Ru at the Σ11 (113)[1-10] STGB of Ir (fcc), substitutional at Ir site, 2.72 solute atoms/nm²
functional: r²SCAN
remark: the solute's site lies off the boundary plane
nearest-neighbor Ru-Ir distance (shortest): 2.66 angstrom
Bader charge on the ruthenium solute: 0.38 e
segregation-induced normal expansion of the grain boundary, relative to the undecorated boundary: -0.01 angstrom